Computed values

| formula | method | Ti-O separation at the saddle point for the dissociating bond [Å] | ν‡ (magnitude of the imaginary frequency, fixed slab) [cm⁻¹] | net Bader charge on the adsorbate in the activated complex [e] | ΔZPE‡ (forward) [eV] |
|---|---|---|---|---|---|
| reaction Ti(CH3CH(CH3)OH)(CH3CH(CH3)O)2(NH2)* → Ti(CH3CH(CH3)O)2(NH2)* + CH3CH(CH3)OH* on N/Ti-terminated TiN(100) | rev-vdW-DF2 | 3.65 | 49 | -0.31 | -0.04 |